First-principles data

Crystal & Case & Functional & Remark & Isotropic ⁷³Ge hyperfine coupling a [MHz] & Axial ⁷³Ge hyperfine coupling b (A∥ = a + 2b) [MHz] \\
\hline
diamond-cubic germanium & Ga–vacancy pair, at the measured lattice, charge 0, spin 1/2, about Cs symmetry, nucleus: Ge with 3 Ge at 2.47 to 2.48 Å, with the most spin & r²SCAN on HSE06 geometries & sensitive to the k-mesh; rough, as it's sensitive to the k-mesh; the isotropic part lacks core polarization & -181 & -16.5 \\